formula & functional & remark & result \\
\hline
rhombohedral InSe(0001) on top of cubic AlAs(111)A & r2SCAN+rVV10 with HSE06 band edges & - & valence offset (film less substrate) -1.11 eV; conduction offset (film less substrate) -1.96 eV \\
AlBa/Al₂O₃ & r2SCAN with HSE06 band edges & a learned potential made the glass; doubtful & hole barrier 5.099 eV \\
BaTiO3/BaSn0.25Ti0.75O3 on BaTiO3(001) & a dielectric-dependent hybrid+SOC & - & hole barrier from the first layer into the second 0.429 eV; calculated first layer's gap 3.187 eV; calculated second layer's gap 3.503 eV \\
TiSi₂(001) (Cmcm) on a rhombohedral InGaZnO₄(112̄0) substrate & r2SCAN+rVV10 & - & shortest distance across 1.71 Å; interface dipole 0.56 eV \\